## amorphous InGaZnO4 with 6.9 OH groups/nm², surface In atom (bonded to 4 O, and to 2 F of the adsorbate; 1.2 Å below the adsorbate-free surface's top heavy atom) beside reacted ClF3 (split into ClF2O (with O from the slab, on In) and F (on In)), coverage 0.86 per nm²
PBEsol ΔSCF on r2SCAN+rVV10 geometries results
remark: its lab check passed, but had no case like this; one small patch, and a learned potential made the glass; the surface is metastable, as it has a lower form; other products may be lower
core-level In 3d5/2 binding-energy shift (relative to the substrate's own line): 0.33 eV

## hydroxylated (111)-oriented slab of bixbyite In2O3 with 3.4 bridged OH groups per nm², surface In atom (bonded to 5 O; 1.3 Å below the surface's top heavy atom; one of 3 alike)
r2SCAN ΔSCF on r2SCAN+rVV10 geometries results
core-level In 3d5/2 binding-energy shift (relative to the substrate's own line): 0.20 eV
initial-state part of the In 3d5/2 shift (relative to the substrate's own line): 0.12 eV
final-state (screening) part of the In 3d5/2 shift (relative to the substrate's own line): 0.08 eV